Computed values

Within PET-MAD-S 1.6 (machine-learned potential), ordered PbS0.375Se0.625 (C2/m, No. 12) is found to have an average volume per atom of 28.5 A^3/atom. ordered Ga1.5Al0.5O3 (R3, No. 146) was studied in MACE-MPA-0 (machine-learned potential), where its average volume per atom equals 9.6 A^3/atom.